{"compound": "MoSn₂", "space_group": "P6₂22, No. 180", "method": "DFT (LDA)", "incompressibility [GPa]": 146}
{"compound": "ordered Ge₀.₁₈₇₅Si₀.₈₁₂₅", "space_group": "Cm, No. 8", "system": "-2% strain applied along the [100] axis", "method": "DFT-PBE", "longest Si–neighbour distance in the first coordination sphere [Å]": 2.423, "average Poisson strain [%]": 0.352}